With DD-r2SCANH, we obtain for CsBrF2 in Pnnm (+0.5% (010) biaxial strain) a calculated band-gap energy of 7.98 eV.
Calculations on Fr2Cs3HBr4 in Cm with r2SCAN+D4 (remark: doubtful) yield a hole effective mass (harmonic mean over directions) of 2.787 m_0.